monoclinic Cu3Ni3Sn2 [Pm, #6], biaxial ε∥ = -1.2%, (010) plane
functional: PBEsol
calculated bandgap: 0.00 eV